Simulation summary

Calculations on Fd-3m YNi2(110) on F-43m BeS(110) with r²SCAN+rVV10 with HSE06 band edges (remark: this method failed a lab check: a barrier's change between two metals on one substrate) yield a φBn of 1.54 eV and a φBp of 2.53 eV. Calculations on orthorhombic perovskite NaMgF3(010) grown on trigonal Si3N4(10-10), coincidence cell 2 with r²SCAN+rVV10 yield a work of separation of 1.37 J/m2, a closest atomic contact across the interface of 1.63 Å and an interfacial dipole of -1.91 eV. With r²SCAN+rVV10, we obtain for t-ZrO2(001) grown on tetragonal Zr3GeO8(001) a work of separation of 3.25 J/m2, a closest atomic contact across the interface of 2.13 Å and an interfacial dipole of 0.258 eV. With r²SCAN+rVV10 with HSE06 band edges, we obtain for rhombohedral Al2O3(0001)/corundum-type Cr2O3(0001) a valence band offset ΔEv (positive if lower in Cr2O3) of -1.59 eV and a conduction band offset ΔEc (positive if lower in Cr2O3) of 2.06 eV.